First-principles data

With LDA (VWN), we obtain for PtPd3 (I4/mmm) an electronic density of states near the Fermi level (within about 0.2 eV) of 2.086 states/eV per atom and an avg. Fermi velocity vF of 2.620 10⁵ m/s.
Calculations on AgAu₃Ta₆ (Amm2, No. 38) with DFT (LDA) yield an electronic density of states near the Fermi level (within about 0.2 eV) of 0.640 states/eV per atom.
With DFT-HSE06, we obtain for AgAuIn₂Ni (P3m1, No. 156) an electronic density of states near the Fermi level (within about 0.2 eV) of 0.369 states/eV per atom.
With MS2, we obtain for CCdZr₂ (P6₃/mmc, No. 194) (in the unit cell of Zr₂InC) an electronic density of states near the Fermi level (within about 0.2 eV) of 0.688 states/eV per atom.
With AM05, we obtain for W8NbMo (P-1) (-1.5% biaxial strain in the (001) plane) (remark: doubtful) an electronic density of states near the Fermi level (within about 0.2 eV) of 0.461 states/eV per atom.
Calculations on GeS₃SnTe (P3m1, No. 156) (-1.5% biaxial strain parallel to (0001)) with rVV10 yield an electronic density of states near the Fermi level (within about 0.2 eV) of 0.559 states/eV per atom and an average in-plane normal stress (+ tensile, − compressive) of -0.885 GPa.
Calculations on NSnZr₂ (R3m, No. 160) (in the unit cell of Ti₂SnN) with OFR2 yield an electronic density of states near the Fermi level (within about 0.2 eV) of 0.287 states/eV per atom and an avg. Fermi velocity vF of 7.125 10⁵ m/s.
With WC, we obtain for La6Al2O (Fm-3m) an electronic density of states near the Fermi level (within about 0.2 eV) of 1.047 states/eV per atom.
Calculations on Al₂GaN₂P (P3m1, No. 156) (-1.5% strain applied along the [112̄0] axis) with r2SCAN-L yield an electronic density of states near the Fermi level (within about 0.2 eV) of 0.065 states/eV per atom.
With DFT-r2SCAN, we obtain for Ti5Ga (Cmmm) (+3% uniaxial strain along [001], other dimensions held) an electronic density of states near the Fermi level (within about 0.2 eV) of 1.253 states/eV per atom.
With LAK, we obtain for CdNi₆Ta (P4/mmm, No. 123) (in the unit cell of TaNi₆In) an electronic density of states near the Fermi level (within about 0.2 eV) of 0.838 states/eV per atom.
With DFT-HSE06, we obtain for BCo₂GeLu (I4mm, No. 107) (in the unit cell of LaCo₂BGe) an electronic density of states near the Fermi level (within about 0.2 eV) of 0.345 states/eV per atom.
With DFT-r2SCAN, we obtain for TiS (P63/mmc) (-2.4% biaxial strain in the (10-10) plane) (remark: doubtful: the average over energy may be far from the value at the Fermi level itself, and can even change the other way) an electronic density of states near the Fermi level (within about 0.2 eV) of 0.605 states/eV per atom.
With SCAN+rVV10, we obtain for TaNi6Cu (P-6m2) an electronic density of states near the Fermi level (within about 0.2 eV) of 0.933 states/eV per atom.
With PBEsol+SOC, we obtain for Heusler Au₂InY an electronic density of states near the Fermi level (within about 0.2 eV) of 0.416 states/eV per atom.
With DFT-HSE06, we obtain for Al₅MoNbRh (Pmm2, No. 25) an electronic density of states near the Fermi level (within about 0.2 eV) of 0.426 states/eV per atom.
With r2SCAN+D3(BJ)-ATM+SOC, we obtain for YAg2Zn2 (I4/mmm) an electronic density of states near the Fermi level (within about 0.2 eV) of 0.494 states/eV per atom.
Calculations on D022 Pd₃Ta (I4/mmm, No. 139) with TM yield an electronic density of states near the Fermi level (within about 0.2 eV) of 0.354 states/eV per atom and an avg. Fermi velocity vF of 5.324 10⁵ m/s.
Calculations on BiPY₂ (P4/nmm, No. 129) with DFT-r2SCAN yield an electronic density of states near the Fermi level (within about 0.2 eV) of 0.177 states/eV per atom.
With DFT-PBEsol, we obtain for Ge5Si2C (Cmm2) (at 16 GPa) an electronic density of states near the Fermi level (within about 0.2 eV) of 0.055 states/eV per atom.
Calculations on SrAu2GeS2Se2 (C2) (on the lattice of SrAg2GeS2Se2) with DFT (LDA) yield an electronic density of states near the Fermi level (within about 0.2 eV) of 0.033 states/eV per atom.
Calculations on In2AlBSb4 (Amm2) with DFT-r2SCAN yield an electronic density of states near the Fermi level (within about 0.2 eV) of 0.042 states/eV per atom.
With r2SCAN+SOC, we obtain for NbRu₂Ta₂W (Cmmm, No. 65) (uniaxially strained by +3% along [001], zero transverse strain) an electronic density of states near the Fermi level (within about 0.2 eV) of 0.634 states/eV per atom.
With DFT-PBEsol, we obtain for CaMgYWO6 (Cm) an electronic density of states near the Fermi level (within about 0.2 eV) of 0.485 states/eV per atom, a modulus of rigidity (Hill average) of 66.24 GPa, a Young's modulus (Voigt–Reuss–Hill average) of 174.5 GPa, a Hill-averaged Poisson ratio of 0.317, a longitudinal sound velocity vl (polycrystalline) of 6.523 km s⁻¹ and a vt (polycrystal) of 3.374 km s⁻¹.